First-principles data

formula; space group; case; functional; remark; principal ¹³C hyperfine coupling constant of smallest magnitude [MHz]; principal ¹³C hyperfine coupling constant of intermediate magnitude [MHz]; ¹³C hyperfine principal value A_zz (largest in magnitude) [MHz]; core spin-polarisation contribution to the ¹³C Fermi contact term [MHz]
C; Fd-3m; Be on C's site, charge 0, spin 1, about Cs symmetry, nucleus: C with 4 C at 1.53 to 1.55 Å, 2.41 Å from the atom with the most spin, mean of 6 alike; HSE06; -; 6.65; 6.84; 15.0; -2.84
4H-silicon carbide; -; Ag at an interstitial site (Ag_i), 4H polytype, charge 0, spin 1/2, about Cs symmetry, nucleus: C with 4 Si at 1.87 to 1.96 Å and 1 Ag at 2.30 Å, 1.96 Å from the atom with the most spin, mean of 2 alike; HSE06; this charge is never the stable one; 22.8; 22.9; 33.6; -2.57